Q: What does rev-vdW-DF2 give for the surface step CHC(O)O* + O* → CC(O)O* + OH* on the (10-15) face of ruthenium (remark: this method missed its lab check)?
A: The transition-state energy relative to the separately adsorbed reactants is 1.67 eV.